Simulation summary

With r2SCAN+U, at the ground state's structure, we obtain for RbSrBr3 in Pnma an estimated depth of the Eu²⁺ 5d level below the conduction band minimum of 0.81 eV.
Calculations on B2 KBr with r2SCAN+U ΔSCF estimate yield an estimated depth of the Eu²⁺ 5d level below the conduction band minimum of 1.40 eV.